DFT results

Within hybrid DFT (HSE06), the (100) surface of BaPdO3 (C2/m, no. 12) (9.7 Å film) is found to have a computed E_gap of 3.31 eV. Within r²SCAN+SOC, substitutional Hg on the In site in SrMg2PtIn (I4mm, no. 107) (1 in 5) (remark: doubtful: it includes the strain energy of another functional's geometry) is found to have a ΔE_sub of -0.31 eV.